Q: What does PBEsol give for AgCuSnTe3 [P21/m]?
A: The volume is 25 Å³/atom.